First-principles data

## Ca$_{3}$Ru$_{2}$ in P4$_{1}$32, no. 213
DFT (PBEsol) results
crystal density: 5.027 g cm⁻³
mean nearest-neighbour distance: 2.852 Å
lattice constant a: 7.524 Å
average of the 12 shortest interatomic distances from the Ca site: 3.155 Å

## MgZn$_{2}$O$_{3}$ in Cmc2$_{1}$, no. 36
DFT (PBE) results
mean atomic volume: 12.3 Å3/atom

## MoGa$_{4}$ in Immm, no. 71
DFT (r2SCAN) results
remark: doubtful
average DOS within approximately ±0.2 eV of the Fermi level: 0.184 states/eV per atom

## Al$_{4}$C$_{2}$Ge in R3m, no. 160, under 8 GPa pressure
DFT (PBEsol) results
average DOS within approximately ±0.2 eV of the Fermi level: 0.358 states/eV per atom

## Lu$_{2}$Zn$_{17}$ in R$\bar{3}$m, no. 166
DFT (PBE) results
enthalpy of formation: -0.19 eV atom⁻¹

## YTiAl$_{2}$O$_{6}$ in I$\bar{4}$2m, no. 121
DFT (PBE) results
largest local spin magnetic moment μ$_{spin}$: 0.869 Bohr magnetons

## CsAu in Pm$\bar{3}$m, no. 221
LAK results
remark: without LO-TO splitting
maximum zone-center phonon frequency (no LO-TO splitting): 55 cm^-1

## GeO2 in Pccn, +1.5% biaxial strain in the (001) plane
DFT (PBEsol) results
electron effective mass m*: 0.38 m_0

## YInAl$_{2}$O$_{6}$ in R32, no. 155
DFT (PBE) results
orientationally averaged effective hole mass (harmonic average): 0.741 m_0

## Ga5AlP3Sb3 in R3
DFT (r2SCAN) results
remark: doubtful: it includes the strain energy of another functional's geometry
enthalpy of formation: -0.29 eV atom⁻¹

## BaSrTi$_{2}$O$_{6}$ in Cm, no. 8, under biaxial strain of +1% in the (001) plane
rigid-ion Morse (force field) results
remark: doubtful
strain energy E$_{s}$: 1.782 meV per atom
direction-averaged in-plane stress σ$_{ip}$ (positive for tension): 2.231 GPa

## Hf2ZrCN2 in I4/mmm
PET-OMat-S (machine-learned potential) results
remark: without LO-TO splitting
maximum zone-center phonon frequency (no LO-TO splitting): 575 cm^-1

## Cu3S2Se in P-6m2, -4.5% biaxial strain in the (0001) plane, other dimensions held
DFT (PBEsol) results
mean nearest-neighbour distance: 2.172 Å
shortest Cu–neighbor distance in the first coordination shell: 2.096 Å
largest Cu–ligand distance in the first coordination shell: 2.284 Å

## LiAsCr4O8 in Imm2
PW91 results
largest local spin magnetic moment μ$_{spin}$: 2.653 Bohr magnetons

## NaTl in Fd$\bar{3}$m, no. 227, under biaxial strain of +2% in the (110) plane
PBE+D4 results
average DOS within approximately ±0.2 eV of the Fermi level: 0.414 states/eV per atom
mean carrier speed at the Fermi energy: 6.666 10⁵ m/s
strain energy E$_{s}$: 2.640 meV per atom
direction-averaged in-plane stress σ$_{ip}$ (positive for tension): 0.696 GPa

## Sr$_{3}$ZrTi$_{2}$O$_{9}$ in Cmmm, no. 65, under biaxial strain of -0.75% in the (001) plane
DFT (LDA) results
strain energy E$_{s}$: 2.051 meV per atom
direction-averaged in-plane stress σ$_{ip}$ (positive for tension): -3.293 GPa

## AlN, -1% uniaxial strain parallel to [0001]
MEAM (force field) results
strain energy E$_{s}$: 0.776 meV per atom
uniaxial stress (+ tensile, − compressive): -2.336 GPa

## WTiO$_{4}$ in Cmmm, no. 65, under biaxial strain of -2% in the (010) plane
DFT (PBEsol) results
remark: doubtful: it includes the strain energy of another functional's geometry
strain energy E$_{s}$: 4.282 meV per atom

## Ni$_{2}$Sn in P6$_{3}$/mmc, no. 194
LAK results
average DOS within approximately ±0.2 eV of the Fermi level: 0.629 states/eV per atom

## Sn$_{2}$AlTaO$_{6}$ in P4/mmm, no. 123
DFT (PBE) results
remark: doubtful
electron effective mass m*: 0.43 m_0

## Ba2H3NO6 in P-62m
PBE+D3(BJ) results
remark: doubtful
orientationally averaged effective hole mass (harmonic average): 1.455 m_0

## Sn$_{2}$SbTaO$_{6}$ in I4/m, no. 87
SevenNet-0 (machine-learned potential) results
mean atomic volume: 14.7 Å3/atom

## Ge$_{7}$C$_{3}$ in Imm2, no. 44
SevenNet-l3i5 (machine-learned potential) results
remark: doubtful: it relaxed to a cell whose proportions differ from the given one's by over 8%
enthalpy of formation: 0.38 eV atom⁻¹

## Sr2HfMnO6 in P4/mmm, -3% uniaxial strain along [001]
TPSS results
remark: not the ground state; doubtful
average DOS within approximately ±0.2 eV of the Fermi level: 0.145 states/eV per atom
spin polarization near the Fermi level: 70.33 %